Simulation summary

When a neutral cesium vacancy defect in PtNaCsAs₂ (space group C2/c) (30-atom cell, from the pure elements) is calculated with SOGGA11 (remark: doubtful: it includes the strain energy of another functional's geometry), the formation energy is 0.55 eV.
We ran HSE06 on Cu₂Co₄Nb₃Ta₃ (space group I4/mmm) (remark: doubtful: the cells may differ in a second way, such as a distortion that only some of them made, so their differences needn't come from the stated change) and found that its density of states within about 0.4 eV of the Fermi level is 0.609 states/eV per atom and its energy of mixing from Ta3Co2Cu and Nb3Co2Cu in the P4/mmm structure is -12.26 meV/atom.
We ran r2SCAN+SOC on the AlRu₄Nb₃ (110) surface (space group P4/mmm) (10.8 Å film) (remark: doubtful: it includes the strain energy of another functional's geometry) and found that its surface energy is 2.22 J/m².
We ran HSE06 on a neutral oxygen vacancy defect (site 6 of 8) in Sn₂HfGeO₈ (space group Cm) (36-atom cell) and found that its computed widest gap near the Fermi level is 2.188 eV and its computed gap between filled and empty levels is 2.188 eV.
We ran SevenNet-0 (machine-learned potential) on Co₅Ir₂Ru₃ (space group P3m1) and found that its shear modulus (Hill average) is 50.24 GPa, its Young's modulus (Hill average) is 142.4 GPa, its elastic constant C11 is 428.7 GPa, its elastic constant C12 is 313.9 GPa, its elastic constant C13 is 195.0 GPa and its elastic constant C33 is 365.1 GPa.
We ran r²SCAN on a neutral magnesium vacancy defect in LaMgSi₂ (space group I4₁/amd) (32-atom cell, from the pure elements) and found that its formation energy is 1.56 eV.
We ran mBEEF on the SnTaTi₂ (110) surface (space group P4/mmm) (9.6 Å film) and found that its density of states within about 0.2 eV of the Fermi level is 1.062 states/eV per atom.
We ran r²SCAN on Pd substituting for Ag in Ag2NiGaF8 (space group Cmmm) (1 in 4) and found that its lattice constant a is 7.128 Å, its lattice constant b is 7.268 Å, its lattice constant c is 6.153 Å, its mean distance from the doped site to its 6 nearest neighbours is 2.225 Å and its change in volume per atom is -1.631 %.
We ran r²SCAN on Na3H2I (space group Immm) and found that its hole mass (harmonic mean over directions) is 1.389 m_e.
We ran optPBE-vdW on the Zn₃Ag₃Mg (0001) surface (space group P6₃/m) (9.0 Å film) and found that its work function is 4.56 eV.
We ran r²SCAN on the (11-20) surface of V2CGe (space group R3m) (8.8 Å film) and found that its mean distance to the nearest neighbour is 2.108 Å, its distance between the film's outermost nuclei is 7.595 Å and its shortest distance between two atoms is 1.898 Å.
We ran SevenNet-0 (machine-learned potential) on the (10-10) surface of GdNiAl (space group P-62m) (17.7 Å film) and found that its surface energy is 1.14 J/m².
We ran r²SCAN on a neutral cesium vacancy defect (next to 6 H) in Cs₃H₂Br (space group P3̄m1) (24-atom cell) and found that its mean outward shift of the defect site's first shell of neighbours is 0.240 Å and its largest shift of a host atom is 0.247 Å.
When the (11-20) surface of CsHSe (space group R3m) (14.0 Å film) is calculated with HSE06, the electron affinity is 1.39 eV.
When bismuth substituting for niobium (site 3 of 3) in a sheet of ReNb₃Se₈ (1 in 9) is calculated with GGA-PBEsol, the density of states within about 0.4 eV of the Fermi level is 0.368 states/eV per atom, the spin polarisation near the Fermi level is -2.32 %, the net spin moment of the cell is 0.795 μB and the largest spin moment on one atom is 0.151 μB.
We ran r2SCAN+SOC on TaNb2Ge6 (space group C222) and found that its volume is 16.1 Å³ per atom.
We ran MACE-MPA-0 (machine-learned potential) on the (100) surface of ZrHgS2 (space group C2/c) (6.2 Å film) (remark: doubtful) and found that its surface energy is 0.31 J/m².
We ran HISS+SOC on the Ga₄InP₄As (010) surface (space group Cm) (7.9 Å film) and found that its computed smallest direct gap is 2.384 eV.
When the Zn₂Ni₂Ge (101̄0) surface (space group P3̄m1) (6.8 Å film) is calculated with HSE06 (remark: doubtful: it includes the strain energy of another functional's geometry), the surface energy is 1.57 J/m².
We ran HSE06 on zinc substituting for manganese in CsCl-type MnNi (25% Zn) and found that its density of states within about 0.4 eV of the Fermi level is 0.135 states/eV per atom, its spin polarisation near the Fermi level is 89.32 %, its net spin moment of the cell is 15 μB and its largest spin moment on one atom is 3.924 μB.
When the AlB₂P₂As (100) surface (space group C2) (15.4 Å film) is calculated with LDA (remark: doubtful: it includes the strain energy of another functional's geometry), the surface energy is 1.45 J/m².
When phosphorus substituting for silicon in Ge₅Si (space group R32) (1 in 8) is calculated with r²SCAN, the substitution energy is 0.56 eV.
We ran GGA-PBEsol on Cd3Se2Te (space group Cc) and found that its volume is 30.0 Å³ per atom.
We ran r²SCAN on the NiPt₆Co₅ (001) surface (space group Immm) (5.6 Å film) and found that its density of states within about 0.2 eV of the Fermi level is 0.753 states/eV per atom, its spin polarisation near the Fermi level is -55.98 % and its largest spin moment on one atom is 2.245 μB.
We ran rev-vdW-DF2 on PdPtSi2S6 (space group Cm) and found that its formation energy is -0.62 eV per atom.
We ran HSEsol on the InBi₃S₆ (010) surface (space group P2₁/m) (8.0 Å film) and found that its computed smallest direct gap is 2.078 eV.
We ran PET-MAD-S 1.6 (machine-learned potential) on Ti substituting for Nb in Nb2Mo2C3 (space group C2/m) (1 in 8) and found that its substitution energy is -0.86 eV.
When CuRuO₄ (space group Pnc2) is calculated with GGA-PBEsol, the density of states within about 0.4 eV of the Fermi level is 0.582 states/eV per atom.
When Y₆C₃Br₄Cl₂ (space group P1̄) is calculated with r2SCAN+D3(BJ), the formation energy is -1.78 eV per atom.
When bismuth substituting for lead in NbFePb₂O₆ (space group I4/mmm) (1 in 6) is calculated with r²SCAN (remark: not the ground state), the density of states within about 0.4 eV of the Fermi level is 0.179 states/eV per atom, the spin polarisation near the Fermi level is -98.40 %, the net spin moment of the cell is 14 μB and the largest spin moment on one atom is 3.954 μB.
When AuPtCaSr (space group F4̄3m) is calculated with PET-OMAD-S (machine-learned potential), the volume is 23.2 Å³ per atom.
We ran HSE06 on chlorine substituting for bromine in Pb₂As₃O₆Br (space group P2₁/m) (1 in 4) and found that its lattice constant a is 8.459 Å, its lattice constant b is 5.377 Å, its lattice constant c is 10.88 Å, its mean distance from the doped site to its 21 nearest neighbours is 3.778 Å and its change in volume per atom is -0.182 %.